Simulation summary

Formula	Space group	Case	Functional	Remark	Result
monoclinic BaAl4Se7	Pc, no. 7	neutral Se vacancy (site 4 of 7), 24-atom supercell	DD-r2SCANH	-	theoretical largest Eg near the Fermi energy 3.291 eV; theoretical occupied-unoccupied gap 3.291 eV
FePt2Ni	P4/mmm	Co substituting for Ni, 1 in 8	PBEsol	-	cell parameter a 3.807 Å; lattice parameter c 3.642 Å; average distance from the impurity site to the 12 nearest atoms 2.649 Å; ΔV_atom/V_atom 0.003 %
tetragonal Cr8N	P42/mnm, no. 136	(100) face, film 12.4 angstroms in thickness	PBEsol	-	DOS within ~0.2 eV of EF 1.006 states/eV per atom
Ga5Al3P5As3	Pm	O substituting for P (site 5 of 5), 1 in 10	BEEF-vdW	doubtful: it includes the strain energy of another functional's geometry	ΔE_sub -1.3 eV
Ni7Cu2	P-31m	-	r²SCAN	-	cell parameter a 4.282 Å; lattice parameter c 6.069 Å
monoclinic Sr3In11	C2/m, no. 12	Tl substitutional on In (10-fold site), on 1 of 22 sublattice sites	PBEsol	-	cell parameter a 12.24 Å; lattice constant b 14.20 Å; lattice parameter c 4.862 Å; average distance from the impurity site to the 10 nearest atoms 3.253 Å; ΔV_atom/V_atom 0.553 %
ZrNb4CrC6	P2/m	neutral C vacancy (site 1 of 4), 24-atom cell, from the pure elements	HSE06	not the ground state; doubtful: it includes the strain energy of another functional's geometry	defect formation energy 0.5 eV
Zr8C3N2	C2/m	(110) surface, 16.7 Å film	r²SCAN	-	work function Φ 3.2 eV
Ti2Ge	P31m	Zn substituting for Ge (site 1 of 2), 1 in 9	r2SCAN+SOC	-	ΔE_sub 2.0 eV
trigonal Mg3Cd3Se5Te	P3m1, no. 156	I substitutional on Se (site 5 of 5), on 1 of 20 sublattice sites	PBEsol	-	theoretical largest Eg near the Fermi energy 0.349 eV; theoretical occupied-unoccupied gap 0.000 eV
tetragonal CrPt6In	P4/mmm, no. 123	-	BEEF-vdW	-	DOS within ~0.4 eV of EF 0.946 states/eV per atom; spin polarization near EF 41.24 %; largest atomic spin magnetic moment 2.708 Bohr magnetons
trigonal Ta2TiSi2C5	P3m1, no. 156	B substitutional on C (next to 4 Si), on 1 of 15 sublattice sites	r²SCAN	-	ΔE_sub 0.8 eV